DFT results

| Crystal | Space group | System | Method | Remark | Result |
|---|---|---|---|---|---|
| lithium iodate (LiIO₃) | P6₃ | (0001)-plane biaxial strain: -0.8% | PET-OMAD-S+D3(BJ) (machine-learned potential) | - | elastic strain energy 0.690 meV atom⁻¹; average of the two in-plane principal stresses (tension taken as positive) -1.148 GPa |
| CsKLi₂ZrSe₄ | P2 | [100] axis strained uniaxially by -2% | DFT-PBEsol | - | elastic strain energy 1.152 meV atom⁻¹; applied uniaxial stress (σ > 0 for tension) -0.629 GPa |
| SrCaTi₂SnO₈ | Cm | - | DFT-PBEsol | doubtful | m_h* (harmonic average over directions) 2.658 m_0 |
| Ga2NAs | P3m1 | +1% biaxial strain in the (11-20) plane | DFT-HSE06 | - | elastic strain energy 1.317 meV atom⁻¹; average of the two in-plane principal stresses (tension taken as positive) 1.771 GPa |
| NaCaP | P4/nmm | - | DFT (LDA) | doubtful | m_h* (harmonic average over directions) 3.671 m_0 |
| Sr2RhAg | P4/mmm | - | TM | - | volume 25.6 Å3/atom |
| VHfS4 | P-6m2 | on the lattice of WHfS4 | r2SCAN+D3(BJ) | without LO-TO splitting | highest optical phonon frequency at Γ 399 1/cm |
| H₄MgCdO₄ | P1 | - | DFT-r2SCAN | - | volume 8.9 Å3/atom |
| K₂MoOBr₅ | I4mm | - | mBEEF | - | net magnetic moment μ 0.11 μ_B/atom |
| SrGaTaS5 | C2/c | - | DFT-HSE06 | - | calculated lowest direct band-gap energy E_dir 0.860 eV; m_h* (harmonic average over directions) 0.316 m_0 |
| YGa₂AlN₄ | Pmm2 | - | SevenNet-0 (machine-learned potential) | - | arithmetic mean of the Voigt and Reuss shear moduli 56.69 GPa; VRH-averaged elastic modulus E 150.0 GPa; isotropic Poisson ratio (VRH) 0.323; polycrystalline longitudinal sound velocity 6.584 km s⁻¹; isotropic aggregate V_S 3.368 km s⁻¹; Debye temperature (elastic) 478.6 K |
| BeZnS₂ | Pmc2₁ | - | PBEsol+U | - | m_h* (harmonic average over directions) 0.601 m_0 |